Simulation summary

formula; space group; system; method; remark; result
Hf₂CoCu₃Al₂; No. 156; neutral Hf vacancy defect (8-fold site), 32-atom cell; r²SCAN; -; "avg. 1NN radial relaxation around the defect (+ outward, − inward) -0.024 Å; largest atomic shift in the host crystal 0.082 Å"
BiSbTe₃; No. 160; -; r²SCAN+D3(BJ); -; average volume per atom 34 Å³ per atom
RbK2I3; P-3m1; -; r²SCAN; -; electron band mass 0.34 m_0
Ta₆NbN₇; No. 6; -; r²SCAN; -; electronic DOS in a window of about ±0.4 eV centered on the Fermi energy 0.045 states/eV per atom
MnFeAs; No. 216; substitutional Mg on the Mn site, 1 in 8; r²SCAN; doubtful; substitution energy -0.2 eV
cubic Y₂O₃; No. 206; substitutional P on the O site, 1 in 24; r²SCAN; -; "total magnetic moment per cell 1 μ_B; largest single-site spin moment (m_max) 0.382 μ_B"
CaTaGe(1 0 1) slab; No. 129; 7.2 Å film; r²SCAN+SOC; -; calculated band-gap energy 0.0 eV
Sc₄Ir₂Pt(101̄1) slab; No. 166; 3.8 Å film; r²SCAN; -; "nearest-neighbor distance averaged over all atoms 2.552 Å; film thickness (nucleus to nucleus) 3.103 Å; shortest interatomic distance 2.501 Å"
Zr3Ta2Ge3; P63/mcm; Mn substituting for Zr, 1 in 12; r²SCAN; -; "electronic DOS in a window of about ±0.4 eV centered on the Fermi energy 0.488 states/eV per atom; spin polarization near the Fermi level 1.09 %; total magnetic moment per cell 4.732 μ_B; largest single-site spin moment (m_max) 4.060 μ_B"
Pd₂Co₃NiSn₈; No. 1; -; MACE-MPA-0 (machine-learned potential); -; "polycrystalline shear wave velocity 2.256 km s⁻¹; Debye temperature from elastic constants 281.5 K"
K₄BeP₂(112̄0) slab; No. 166; 8.3 Å film; HSEsol; -; CBM depth below vacuum 2.1 eV
Ti3Sn; Pmmn; -; PET-OMAD-S (machine-learned potential); -; enthalpy of formation -0.3 eV/atom